First-principles data

Ag2MgO4 (space group I41/a)
functional: r²SCAN+rVV10
volume: 11.2 Å3/atom

SnMo₂O₈ (space group C2/m)
functional: vdW-DF3-opt2
volume: 14.0 Å3/atom

NaZn₂O₂ (space group I4/mmm)
functional: r²SCAN
volume: 15.5 Å3/atom

Cs₂SrCdBiAs (space group P4/nmm)
functional: r²SCAN+rVV10
volume: 39.2 Å3/atom